DFT (r2SCAN) run on Ti4In2BN (P-3m1) finished: field gradient Vzz (In) = -24.1 ×10²¹ V/m², field gradient's asymmetry (In) = 0.00, quadrupole coupling size (In) = 450 MHz, highest NQR line (In) = 75.0 MHz, field gradient Vzz (B) = 0.13 ×10²¹ V/m², field gradient's asymmetry (B) = 0.00
DFT (r2SCAN) run on LiTaO3 (Pnma) finished: field gradient Vzz (Li) = 0.23 ×10²¹ V/m², field gradient's asymmetry (Li) = 0.23, quadrupole coupling size (Li) = 0.219 MHz, highest NQR line (Li) = 0.110 MHz, field gradient Vzz (Ta) = -39.2 ×10²¹ V/m², field gradient's asymmetry (Ta) = 0.86
DFT (r2SCAN) run on Fe₃Co (No. 123) finished: field gradient Vzz (Co) = 0.99 ×10²¹ V/m², field gradient's asymmetry (Co) = 0.00, quadrupole coupling size (Co) = 10.1 MHz, highest NQR line (Co) = 2.16 MHz
r2SCAN+U run on Mg₃VO₄ (No. 65) finished: field gradient Vzz (V) = 0.41 ×10²¹ V/m², field gradient's asymmetry (V) = 0.51, quadrupole coupling size (V) = 0.517 MHz, highest NQR line (V) = 0.108 MHz
DFT (r2SCAN) run on δ-AlO(OH) (No. 31) finished: field gradient Vzz (Al) = 0.84 ×10²¹ V/m², field gradient's asymmetry (Al) = 0.80, quadrupole coupling size (Al) = 2.99 MHz, highest NQR line (Al) = 0.818 MHz, field gradient Vzz (H) = 2.06 ×10²¹ V/m², field gradient's asymmetry (H) = 0.09
DFT (r2SCAN) run on RbMn4S8 (R-3m) finished: field gradient Vzz (Rb) = -5.49 ×10²¹ V/m², field gradient's asymmetry (Rb) = 0.00, quadrupole coupling size (Rb) = 17.7 MHz, highest NQR line (Rb) = 8.86 MHz
DFT (r2SCAN) run on CaRh₃Si₂ (No. 191) finished: field gradient Vzz (Si) = -3.32 ×10²¹ V/m², field gradient's asymmetry (Si) = 0.00
r2SCAN+rVV10 run on K₂SnI₂Cl₂ (No. 12) finished: field gradient Vzz (I) = -21.0 ×10²¹ V/m², field gradient's asymmetry (I) = 0.04, quadrupole coupling size (I) = 349 MHz, highest NQR line (I) = 105 MHz, field gradient Vzz (Cl) = 5.99 ×10²¹ V/m², field gradient's asymmetry (Cl) = 0.09
DFT (r2SCAN) run on D019 Mn₃Sn finished: field gradient Vzz (Mn) = 2.62 ×10²¹ V/m², field gradient's asymmetry (Mn) = 0.05, quadrupole coupling size (Mn) = 20.9 MHz, highest NQR line (Mn) = 6.26 MHz, field gradient Vzz (Sn) = 3.07 ×10²¹ V/m², field gradient's asymmetry (Sn) = 0.72
DFT (r2SCAN) run on Ti4Nb2In3C3 (C2/c) finished: field gradient Vzz (Nb) = 5.38 ×10²¹ V/m², field gradient's asymmetry (Nb) = 0.14, quadrupole coupling size (Nb) = 41.7 MHz, highest NQR line (Nb) = 6.93 MHz
DFT (r2SCAN) run on Co2MnS4 (Imma) finished: field gradient Vzz (Mn) = 0.71 ×10²¹ V/m², field gradient's asymmetry (Mn) = 0.38, quadrupole coupling size (Mn) = 5.64 MHz, highest NQR line (Mn) = 1.65 MHz
r2SCAN+U run on Bi₂FeAlO₆ (No. 146) finished: field gradient Vzz (Fe) = 2.45 ×10²¹ V/m², field gradient's asymmetry (Fe) = 0.01, field gradient Vzz (Al) = 0.60 ×10²¹ V/m², field gradient's asymmetry (Al) = 0.00, quadrupole coupling size (Al) = 2.12 MHz, highest NQR line (Al) = 0.635 MHz
r2SCAN+U run on Mn₅Fe(PO₄)₆ (No. 1) finished: field gradient Vzz (Fe) = 2.29 ×10²¹ V/m², field gradient's asymmetry (Fe) = 0.57
r2SCAN+rVV10 run on HgCd₃Te₄ (No. 215) finished: field gradient Vzz (Hg) = 0.00 ×10²¹ V/m², field gradient Vzz (Cd) = -0.186 ×10²¹ V/m², field gradient's asymmetry (Cd) = 0.00, field gradient Vzz (Te) = 7.66 ×10²¹ V/m², field gradient's asymmetry (Te) = 0.00
DFT (r2SCAN) run on BaAg₆Ga₂ (No. 123) finished: field gradient Vzz (Ba) = 1.11 ×10²¹ V/m², field gradient's asymmetry (Ba) = 0.00, quadrupole coupling size (Ba) = 6.31 MHz, highest NQR line (Ba) = 3.16 MHz, field gradient Vzz (Ga) = 0.72 ×10²¹ V/m², field gradient's asymmetry (Ga) = 0.00
DFT (r2SCAN) run on InAl₂CrS₆ (No. 15) finished: field gradient Vzz (In) = -6.78 ×10²¹ V/m², field gradient's asymmetry (In) = 0.09, quadrupole coupling size (In) = 126 MHz, highest NQR line (In) = 21.1 MHz, field gradient Vzz (Al) = -1.00 ×10²¹ V/m², field gradient's asymmetry (Al) = 0.95
DFT (r2SCAN) run on La2Co3Sn5 (Ibam) finished: field gradient Vzz (La) = 2.24 ×10²¹ V/m², field gradient's asymmetry (La) = 0.13, quadrupole coupling size (La) = 11.2 MHz, highest NQR line (La) = 2.39 MHz
r2SCAN+rVV10 run on C26H18Br2N2Ni (P-1) finished: field gradient Vzz (N) = 1.49 ×10²¹ V/m², field gradient's asymmetry (N) = 0.75, quadrupole coupling size (N) = 0.736 MHz, highest NQR line (N) = 0.690 MHz, field gradient Vzz (Ni) = -12.7 ×10²¹ V/m², field gradient's asymmetry (Ni) = 0.63
r2SCAN+rVV10 run on CsMgScS3 (Cmcm) finished: field gradient Vzz (Cs) = 8.76 ×10²¹ V/m², field gradient's asymmetry (Cs) = 0.05, quadrupole coupling size (Cs) = 0.727 MHz, highest NQR line (Cs) = 0.156 MHz, field gradient Vzz (Mg) = -1.26 ×10²¹ V/m², field gradient's asymmetry (Mg) = 0.46
DFT (r2SCAN) run on Nb₂Pd₈Ge (No. 71) finished: field gradient Vzz (Nb) = -6.44 ×10²¹ V/m², field gradient's asymmetry (Nb) = 0.06, quadrupole coupling size (Nb) = 49.8 MHz, highest NQR line (Nb) = 8.30 MHz, field gradient Vzz (Ge) = 9.52 ×10²¹ V/m², field gradient's asymmetry (Ge) = 0.70
DFT (r2SCAN) run on CsK₂FeH₆ (No. 139) finished: field gradient Vzz (Cs) = 7.04 ×10²¹ V/m², field gradient's asymmetry (Cs) = 0.00, quadrupole coupling size (Cs) = 0.584 MHz, highest NQR line (Cs) = 0.125 MHz, field gradient Vzz (K) = -2.17 ×10²¹ V/m², field gradient's asymmetry (K) = 0.00
DFT (r2SCAN) run on Ca2GeN2 (Cmce) finished: field gradient Vzz (Ge) = 18.0 ×10²¹ V/m², field gradient's asymmetry (Ge) = 0.33, quadrupole coupling size (Ge) = 85.3 MHz, highest NQR line (Ge) = 14.1 MHz
DFT (r2SCAN) run on Cs₂CdSnO₄ (No. 82) finished: field gradient Vzz (Cd) = 7.53 ×10²¹ V/m², field gradient's asymmetry (Cd) = 0.00, field gradient Vzz (Sn) = 4.47 ×10²¹ V/m², field gradient's asymmetry (Sn) = 0.00, field gradient Vzz (O) = 9.22 ×10²¹ V/m², field gradient's asymmetry (O) = 0.25
DFT (r2SCAN) run on KBa₂Bi₂O₇ (No. 107) finished: field gradient Vzz (K) = -0.69 ×10²¹ V/m², field gradient's asymmetry (K) = 0.00, quadrupole coupling size (K) = 1.01 MHz, highest NQR line (K) = 0.504 MHz
r2SCAN+rVV10 run on MnVS₄ (No. 12) finished: field gradient Vzz (Mn) = 1.70 ×10²¹ V/m², field gradient's asymmetry (Mn) = 0.21, quadrupole coupling size (Mn) = 13.6 MHz, highest NQR line (Mn) = 4.03 MHz, field gradient Vzz (V) = 4.06 ×10²¹ V/m², field gradient's asymmetry (V) = 0.19
DFT (r2SCAN) run on Rb₃BiV₂O₈ (No. 164) finished: field gradient Vzz (Bi) = 1.97 ×10²¹ V/m², field gradient's asymmetry (Bi) = 0.00, quadrupole coupling size (Bi) = 20.1 MHz, highest NQR line (Bi) = 3.36 MHz, field gradient Vzz (V) = -2.44 ×10²¹ V/m², field gradient's asymmetry (V) = 0.00
DFT (r2SCAN) run on Ta6MoFe5 (Cmmm) finished: field gradient Vzz (Mo) = -3.07 ×10²¹ V/m², field gradient's asymmetry (Mo) = 0.49, quadrupole coupling size (Mo) = 1.63 MHz, highest NQR line (Mo) = 0.469 MHz
DFT (r2SCAN) run on Ti₂Pd₃Au₆ (No. 12) finished: field gradient Vzz (Ti) = -1.51 ×10²¹ V/m², field gradient's asymmetry (Ti) = 0.65, quadrupole coupling size (Ti) = 9.05 MHz, highest NQR line (Ti) = 1.85 MHz
r2SCAN+rVV10 run on Y₈AsTe₃S₃ (No. 166) finished: field gradient Vzz (S) = 0.39 ×10²¹ V/m², field gradient's asymmetry (S) = 0.10, quadrupole coupling size (S) = 0.650 MHz, highest NQR line (S) = 0.325 MHz
DFT (r2SCAN) run on TaMnPt₁₄ (No. 123) finished: field gradient Vzz (Ta) = -5.40 ×10²¹ V/m², field gradient's asymmetry (Ta) = 0.00, quadrupole coupling size (Ta) = 414 MHz, highest NQR line (Ta) = 88.7 MHz, field gradient Vzz (Mn) = -0.48 ×10²¹ V/m², field gradient's asymmetry (Mn) = 0.00
DFT (r2SCAN) run on Pt₆CuZn₅ (No. 71) finished: field gradient Vzz (Cu) = -0.97 ×10²¹ V/m², field gradient's asymmetry (Cu) = 0.43, quadrupole coupling size (Cu) = 5.14 MHz, highest NQR line (Cu) = 2.65 MHz
DFT (r2SCAN) run on Hf₅Ru₄Zn (No. 123) finished: field gradient Vzz (Zn) = 3.37 ×10²¹ V/m², field gradient's asymmetry (Zn) = 0.00, quadrupole coupling size (Zn) = 9.94 MHz, highest NQR line (Zn) = 2.98 MHz